First-principles data

Crystal	Space group	Method	Formation energy per atom [eV atom⁻¹]
Be3Cr2B	P63/mmc	DFT-PBEsol	-0.30
ZnHg2MgS4	Pc	DFT-r2SCAN	-0.76
tantalum diphosphide (TaP2)	C2/m	r2SCAN+rVV10	-0.77
CaMgGeO4	Pnma	r2SCAN+rVV10	-2.73
Lu2S	P-3m1	DFT-PBEsol	-1.29
Ru2La5	C2/c	DFT-r2SCAN	-0.29
CuKP	P63/mmc	DFT-r2SCAN	-0.33
Mo4NbHf	C2/m	DFT-r2SCAN	-0.11
AlSbCl6	P63	r2SCAN+rVV10	-1.41
KI5O13	C2	DFT-PBEsol	-0.47
SnTl2F6	P-3m1	DFT-PBEsol	-2.22
HgSnB2O6	R-3	DFT-r2SCAN	-1.93
CuTaBa3As4	Pnma	DFT-HSE06	-0.98
zirconium germanate (ZrGeO4)	I41md	DFT-r2SCAN	-2.64
NbGaSr2O6	R-3m	r2SCAN+rVV10	-3.02
LiGe2N3	Cmc21	DFT-HSE06	-0.37